Simulation summary

DFT (r2SCAN) predicts that Zn6Ga12Al in R-3 has an atomic volume of 18 Å^3/atom.
DFT (r2SCAN) gives InTl2CsF6 in R-3m, No. 166 a ⟨V_Bader⟩(Cs) of 36.8 Å^3, a ⟨V_Bader⟩(Tl) of 30.6 Å^3, a ⟨V_Bader⟩(In) of 11.1 Å^3 and a ⟨V_Bader⟩(F) of 15.9 Å^3.
r2SCAN+rVV10 predicts that In2(N2H6)F8·2H2O in P-1 has a Bader partial charge averaged over N sites of -0.82 e, a Bader partial charge averaged over H sites of 0.60 e, a Bader partial charge averaged over In sites of 2.19 e, a Bader partial charge averaged over O sites of -1.28 e and a Bader partial charge averaged over F sites of -0.78 e.
r2SCAN+rVV10 gives Rb3PbSn2Cl9 in P-3m1 a ⟨V_Bader⟩(Rb) of 33.0 Å^3, a ⟨V_Bader⟩(Pb) of 23.4 Å^3, a ⟨V_Bader⟩(Sn) of 20.5 Å^3 and a ⟨V_Bader⟩(Cl) of 36.6 Å^3.
DFT (r2SCAN) gives Ti3SbN in Cmcm a N 2p orbital occupancy per atom of 4.2 and a nitrogen 2p band centre (filled states only, Fermi level at zero) of -5.43 eV.
DFT (r2SCAN) gives YRh2Sn in P4/mmm a formation energy of -0.8 eV per atom.
DFT (r2SCAN) predicts that Y3Cu2Au in P4/mmm has a Bader partial charge averaged over Y sites of 1.58 e, a Bader partial charge averaged over Cu sites of -1.49 e and a Bader partial charge averaged over Au sites of -1.76 e.
DFT (r2SCAN) gives Aurivillius-phase lead bismuth niobate in Cmc21, No. 36 an effective hole mass along the crystallographic c axis of 0.97 m0 and a hole effective mass along b of 1.2 m0.
DFT (r2SCAN) gives Ga4CuBa2Ge3 in P-4m2, No. 115 a lightness in the CIE L*a*b* color space of 79, a color coordinate a* of 1, a b* (CIELAB color) of -2 and a chroma C* of 2.
DFT (r2SCAN) gives Ga3PdCa2 in P63/mmc, No. 194 a R(450 nm) of 54 %, a R(550 nm) of 55 %, a R(633 nm) of 61 % and a R(650 nm) of 62 %.
DFT (r2SCAN) predicts that Cs2PbF6 in P-3m1 has a m_e* (DOS) of 1.1 m0, a CB effective density of states at room temperature of 3e+19 cm^-3, a spacing of the two lowest CBs of 4.88 eV, a hole effective mass of 17 m0, a m_h* (DOS) of 27 m0 and an effective valence band density of states (300 K) of 3.4e+21 cm^-3.
DFT (r2SCAN) gives Zr2PtZn in Amm2 an unscreened Drude ħω_p of 3.77 eV, a minimum unscreened ħω_p over polarizations of 3.18 eV, a lowest bulk plasmon energy of 14.16 eV, a quasi-static Q_LSPR (−ε_1/ε_2) at 633 nm of 0.22, a total solar absorptance of an opaque surface of 42 % and a visible light transmittance of a 10 nm film of 27 %.